Calculated properties

Task: estimate the N12-SX result for RuPSe (space group P21/c, no. 14) (at 6 gigapascals).
Answer: calculated band gap 0.93 eV

Q: What does MS-PBEl give for Ba4PTe2I (space group I4/mmm, no. 139)?
A: The volume is 43.5 Å³ per atom.

Task: estimate the PET-MAD-S 1.6 (machine-learned potential) result for Ca2Cu3Si (space group R-3m, no. 166).
Answer: lowest optical phonon at the zone centre (negative if imaginary) 97.83 cm⁻¹

Q: What does GGA-PBEsol give for ZrTaC (space group R3m)?
A: The elastic Debye temperature is 299.6 K.